crystal & space group & case & functional & remark & result \\
\hline
NbSi & Cmcm & (111) surface & r2SCAN+rVV10 & - & workfunction 4.52 eV \\
B2 MnNi & - & interstitial O atom & r2SCAN & with a doubt in its output & binding energy E$_{b}$ of one inserted O atom 1.25 eV \\